DFT results

Compound; Space group; Theory; Result
LiIrSe2; Pnma; r2SCAN; "ρ 8.48 g/cm³; cohesive energy of the solid 4.15 eV per atom"
Hg2CrO5; P21/c; r2SCAN+U; "ρ 7.18 g/cm³; E_compound − E_competing phases 17 meV/atom"
GdRh2B2C; I4/mmm; r2SCAN; "ρ 8.88 g/cm³; E_compound − E_competing phases -9 meV/atom; cohesive energy of the solid 6.47 eV per atom; Fermi-level density of states 0.33 per eV per atom"
FeNbO4; C2/m; r2SCAN+U; "ρ 4.60 g/cm³; E_compound − E_competing phases -17 meV/atom"